optB88-vdW//rev-vdW-DF2 predicts that an adsorbed acac layer on Ni/Si-terminated NiSi(111) (1.54 nm² cell, acac: acetylacetonate) (remark: not checked against measurements) has a mean formation energy per adsorbate (0.6 per nm², against CH4(g), H2O(g) and H2(g)) of 2.87 eV, a mean formation energy per adsorbate (1.3 per nm², against CH4(g), H2O(g) and H2(g)) of 2.77 eV, a mean formation energy per adsorbate (1.9 per nm², against CH4(g), H2O(g) and H2(g)) of 2.86 eV and a mean formation energy per adsorbate (2.6 per nm², against CH4(g), H2O(g) and H2(g)) of 2.93 eV.
optB88-vdW//rev-vdW-DF2 gives H overlayer of adatoms on Al-terminated Al3Ta(110) (surface cell area 1.4 nm²) (remark: not checked against measurements; lies above a mixture of thinner and denser layers in rev-vdW-DF2) a mean formation energy per adsorbate (4.3 per nm², against H2(g)) of -0.11 eV.
rev-vdW-DF2 gives CN* on Hf/N-terminated HfN(100) (surface cell area 1.03 nm²) (remark: not checked against measurements) a mean formation energy per adsorbate (8.8 per nm², against CH4(g), NH3(g) and H2(g)) of 2.15 eV and a mean formation energy per adsorbate (11.7 per nm², against CH4(g), NH3(g) and H2(g)) of 2.72 eV.
RPBE//rev-vdW-DF2 predicts that an adlayer of TiCp on Al-terminated Al3Ti(110) (1.4 nm² cell) (remark: not checked against measurements) has a mean formation energy per adsorbate (0.7 per nm², against Ti(s), CH4(g) and H2(g)) of 4.99 eV, a mean formation energy per adsorbate (2.1 per nm², against Ti(s), CH4(g) and H2(g)) of 5.23 eV, a mean formation energy per adsorbate (2.9 per nm², against Ti(s), CH4(g) and H2(g)) of 5.34 eV and a mean formation energy per adsorbate (3.6 per nm², against Ti(s), CH4(g) and H2(g)) of 5.66 eV.
optB88-vdW//rev-vdW-DF2 gives C/RhSi(011) with Si termination (MnP-type, b < a < c setting) (surface cell area 1.58 nm²) (remark: not checked against measurements; the surface itself rearranges; at best metastable in rev-vdW-DF2) a mean formation energy per adsorbate (10.7 per nm², against CH4(g) and H2(g)) of 2.96 eV.
RPBE//rev-vdW-DF2 predicts that Si(ads) on Mo3Si(110) with Si termination (surface cell area 1.35 nm²) (remark: not checked against measurements; at best metastable in rev-vdW-DF2) has a mean formation energy per adsorbate (20.7 per nm², against SiH4(g) and H2(g)) of 0.19 eV.
r²SCAN+rVV10//rev-vdW-DF2 predicts that an adlayer of Al(CH3) on Ir(111) (1.03 nm² cell) (remark: not checked against measurements; at best metastable in rev-vdW-DF2; a forced packing, past saturation) has a mean formation energy per adsorbate (12.6 per nm², against Al(s), CH4(g) and H2(g)) of -0.38 eV.
r²SCAN+rVV10//rev-vdW-DF2 gives an adlayer of CHC on Al-terminated RuAl(100) (1.07 nm² cell) (remark: not checked against measurements; at best metastable in rev-vdW-DF2) a mean formation energy per adsorbate (11.2 per nm², against CH4(g) and H2(g)) of 4.22 eV.
r²SCAN+rVV10//rev-vdW-DF2 gives an adlayer of MoCp on Mo(111) (surface cell area 1.2 nm²) (remark: not checked against measurements; a forced packing, past saturation) a mean formation energy per adsorbate (4.2 per nm², against Mo(s), CH4(g) and H2(g)) of 4.88 eV and a mean formation energy per adsorbate (5.8 per nm², against Mo(s), CH4(g) and H2(g)) of 5.89 eV.
RPBE//rev-vdW-DF2 predicts that a NH overlayer on the Al-terminated (110) face of γ-TiAl (surface cell area 1.37 nm²) (remark: not checked against measurements; the surface itself rearranges; may be far too high, as forms that rebuild the surface were set aside) has a mean formation energy per adsorbate (15.3 per nm², against NH3(g) and H2(g)) of -0.23 eV.
optB88-vdW//rev-vdW-DF2 gives an adlayer of Cp on Ru/Si-terminated CsCl-type RuSi(110) (1.7 nm² cell) (remark: not checked against measurements) a mean formation energy per adsorbate (4.1 per nm², against CH4(g) and H2(g)) of 5.56 eV and a mean formation energy per adsorbate (4.7 per nm², against CH4(g) and H2(g)) of 5.87 eV.
rev-vdW-DF2 predicts that SiH-covered Ni(111) (surface cell area 0.85 nm²) (remark: not checked against measurements; lies above a mixture of thinner and denser layers in rev-vdW-DF2) has a mean formation energy per adsorbate (10.6 per nm², against SiH4(g) and H2(g)) of -1.15 eV.
RPBE//rev-vdW-DF2 gives N(CH3)2* on Al/Co-terminated CoAl(110) (surface cell area 0.91 nm²) (remark: not checked against measurements; the surface itself rearranges; at best metastable in rev-vdW-DF2; a forced packing, past saturation; lies above a mixture of thinner and denser layers in rev-vdW-DF2) a mean formation energy per adsorbate (7.7 per nm², against CH4(g), NH3(g) and H2(g)) of 4.83 eV.
optB88-vdW//rev-vdW-DF2 gives the C* adlayer on a tetragonal MoSi2(110) slab (Mo/Si termination) (surface cell area 1.25 nm²) (remark: not checked against measurements; the surface itself rearranges; lies above a mixture of thinner and denser layers in rev-vdW-DF2) a mean formation energy per adsorbate (5.6 per nm², against CH4(g) and H2(g)) of 2.16 eV.
rev-vdW-DF2 predicts that F adlayer on the Rh(211) surface (surface cell area 1.07 nm²) has a mean formation energy per adsorbate (0.9 per nm², against F2(g)) of -3.13 eV, a mean formation energy per adsorbate (3.7 per nm², against F2(g)) of -2.99 eV, a mean formation energy per adsorbate (5.6 per nm², against F2(g)) of -2.83 eV, a mean formation energy per adsorbate (7.5 per nm², against F2(g)) of -2.73 eV, a mean formation energy per adsorbate (9.4 per nm², against F2(g)) of -2.63 eV and a mean formation energy per adsorbate (13.1 per nm², against F2(g)) of -2.43 eV.
rev-vdW-DF2 gives an adlayer of BH on Cu(111) (0.9 nm² cell) a mean formation energy per adsorbate (1.1 per nm², against BH3(g) and H2(g)) of -0.30 eV, a mean formation energy per adsorbate (6.7 per nm², against BH3(g) and H2(g)) of -1.05 eV, a mean formation energy per adsorbate (11.1 per nm², against BH3(g) and H2(g)) of -1.06 eV, a mean formation energy per adsorbate (15.5 per nm², against BH3(g) and H2(g)) of -0.99 eV and a mean formation energy per adsorbate (18.9 per nm², against BH3(g) and H2(g)) of -0.95 eV.
rev-vdW-DF2 gives CHC* on Al/Sc-terminated Al3Sc(111) (surface cell area 1.16 nm²) (remark: not checked against measurements; the surface itself rearranges; lies above a mixture of thinner and denser layers in rev-vdW-DF2) a mean formation energy per adsorbate (5.2 per nm², against CH4(g) and H2(g)) of 3.14 eV and a mean formation energy per adsorbate (8.6 per nm², against CH4(g) and H2(g)) of 3.52 eV.
optB88-vdW//rev-vdW-DF2 predicts that CH3C* on Al/Ir-terminated IrAl(110) (surface cell area 1.02 nm²) (remark: not checked against measurements) has a mean formation energy per adsorbate (9.8 per nm², against CH4(g) and H2(g)) of 2.55 eV.
rev-vdW-DF2 predicts that CH2CHCH2 adsorbed on IrSi(011) with Si termination (axes b < a < c) (surface cell area 1.57 nm²) (remark: not checked against measurements) has a mean formation energy per adsorbate (0.6 per nm², against CH4(g) and H2(g)) of 1.86 eV.
RPBE//rev-vdW-DF2 predicts that tetragonal WSi2(112) slab with Si termination and a CH3C adsorbate layer (surface cell area 1.24 nm²) (remark: not checked against measurements) has a mean formation energy per adsorbate (0.8 per nm², against CH4(g) and H2(g)) of 2.02 eV, a mean formation energy per adsorbate (3.2 per nm², against CH4(g) and H2(g)) of 2.11 eV and a mean formation energy per adsorbate (4.8 per nm², against CH4(g) and H2(g)) of 2.31 eV.
rev-vdW-DF2 gives a layer of I atoms adsorbed on Sc/Si-terminated ScSi(010) (lattice constants c < a < b) (surface cell area 1.16 nm²) (remark: not checked against measurements; at best metastable in rev-vdW-DF2; a forced packing, past saturation; the program warned about an electronic state) a mean formation energy per adsorbate (7.7 per nm², against I2(g)) of -1.84 eV.
rev-vdW-DF2 predicts that an adlayer of iPr-amd on Si-terminated CoSi2(111) (1.49 nm² cell, iPr-amd: N,N'-diisopropylacetamidinate) (remark: not checked against measurements) has a mean formation energy per adsorbate (0.7 per nm², against CH4(g), NH3(g) and H2(g)) of 5.25 eV, a mean formation energy per adsorbate (1.3 per nm², against CH4(g), NH3(g) and H2(g)) of 5.33 eV, a mean formation energy per adsorbate (2.0 per nm², against CH4(g), NH3(g) and H2(g)) of 5.77 eV and a mean formation energy per adsorbate (2.7 per nm², against CH4(g), NH3(g) and H2(g)) of 6.41 eV.
r²SCAN+rVV10//rev-vdW-DF2 gives N overlayer of adatoms on Si-terminated NbSi2(10-12) (surface cell area 1.53 nm²) (remark: not checked against measurements; the surface itself rearranges; lies above a mixture of thinner and denser layers in rev-vdW-DF2) a mean formation energy per adsorbate (7.8 per nm², against N2(g)) of -0.99 eV and a mean formation energy per adsorbate (9.8 per nm², against N2(g)) of -0.92 eV.
r²SCAN+rVV10//rev-vdW-DF2 predicts that SiCl-covered W(110) (surface cell area 1.14 nm²) has a mean formation energy per adsorbate (0.9 per nm², against SiH4(g), HCl(g) and H2(g)) of -2.82 eV, a mean formation energy per adsorbate (3.5 per nm², against SiH4(g), HCl(g) and H2(g)) of -2.86 eV, a mean formation energy per adsorbate (5.3 per nm², against SiH4(g), HCl(g) and H2(g)) of -2.80 eV, a mean formation energy per adsorbate (7.0 per nm², against SiH4(g), HCl(g) and H2(g)) of -2.77 eV, a mean formation energy per adsorbate (8.8 per nm², against SiH4(g), HCl(g) and H2(g)) of -2.56 eV and a mean formation energy per adsorbate (10.5 per nm², against SiH4(g), HCl(g) and H2(g)) of -2.41 eV.
rev-vdW-DF2 gives the OH adlayer on the Si-terminated C54 TiSi2(111) surface (surface cell area 1.36 nm²) (remark: not checked against measurements; the surface itself rearranges; at best metastable in rev-vdW-DF2; lies above a mixture of thinner and denser layers in rev-vdW-DF2; may be far too high, as forms that rebuild the surface were set aside) a mean formation energy per adsorbate (16.1 per nm², against H2O(g) and H2(g)) of -0.95 eV.
RPBE//rev-vdW-DF2 predicts that SiH-covered Ru(10-15) (surface cell area 1.35 nm²) (remark: a forced packing, past saturation) has a mean formation energy per adsorbate (17.7 per nm², against SiH4(g) and H2(g)) of -0.57 eV.
rev-vdW-DF2 gives atomic carbon adsorbed as a layer on Al-terminated θ-CuAl2(001) (surface cell area 1.46 nm²) (remark: not checked against measurements; the surface itself rearranges; lies above a mixture of thinner and denser layers in rev-vdW-DF2) a mean formation energy per adsorbate (5.5 per nm², against CH4(g) and H2(g)) of 1.90 eV.
r²SCAN+rVV10//rev-vdW-DF2 gives Cl overlayer of adatoms on Si-terminated TaSi2(10-12) (surface cell area 1.53 nm²) (remark: not checked against measurements; the surface itself rearranges; at best metastable in rev-vdW-DF2; may be far too high, as forms that rebuild the surface were set aside) a mean formation energy per adsorbate (12.4 per nm², against Cl2(g)) of -1.72 eV.
rev-vdW-DF2 gives CH3C/δ-Ni2Si(100), Ni-terminated surface (lattice constants c > a > b) (surface cell area 1.05 nm²) (remark: not checked against measurements; the surface itself rearranges) a mean formation energy per adsorbate (7.6 per nm², against CH4(g) and H2(g)) of 2.39 eV and a mean formation energy per adsorbate (10.5 per nm², against CH4(g) and H2(g)) of 2.78 eV.
r²SCAN+rVV10//rev-vdW-DF2 gives the Si-terminated ZrSi2(021) surface with an adsorbed SiCl layer (lattice constants c < a < b) (surface cell area 0.92 nm²) (remark: not checked against measurements) a mean formation energy per adsorbate (1.1 per nm², against SiH4(g), HCl(g) and H2(g)) of -1.76 eV, a mean formation energy per adsorbate (2.2 per nm², against SiH4(g), HCl(g) and H2(g)) of -1.62 eV, a mean formation energy per adsorbate (3.3 per nm², against SiH4(g), HCl(g) and H2(g)) of -1.62 eV, a mean formation energy per adsorbate (5.5 per nm², against SiH4(g), HCl(g) and H2(g)) of -1.32 eV, a mean formation energy per adsorbate (6.6 per nm², against SiH4(g), HCl(g) and H2(g)) of -1.26 eV and a mean formation energy per adsorbate (7.6 per nm², against SiH4(g), HCl(g) and H2(g)) of -1.22 eV.
RPBE//rev-vdW-DF2 gives CHC* on Al/Rh-terminated RhAl(110) (surface cell area 1.01 nm²) (remark: not checked against measurements) a mean formation energy per adsorbate (1.0 per nm², against CH4(g) and H2(g)) of 3.76 eV, a mean formation energy per adsorbate (2.0 per nm², against CH4(g) and H2(g)) of 3.77 eV, a mean formation energy per adsorbate (4.0 per nm², against CH4(g) and H2(g)) of 3.75 eV, a mean formation energy per adsorbate (4.9 per nm², against CH4(g) and H2(g)) of 4.00 eV, a mean formation energy per adsorbate (5.9 per nm², against CH4(g) and H2(g)) of 4.20 eV and a mean formation energy per adsorbate (7.9 per nm², against CH4(g) and H2(g)) of 4.53 eV.
RPBE//rev-vdW-DF2 gives a layer of Co adatoms on the Co/Si-terminated (100) surface of CoSi (surface cell area 1.17 nm²) (remark: not checked against measurements; lies above a mixture of thinner and denser layers in rev-vdW-DF2; may be far too high, as forms that rebuild the surface were set aside) a mean formation energy per adsorbate (12.8 per nm², against Co(s)) of 0.48 eV.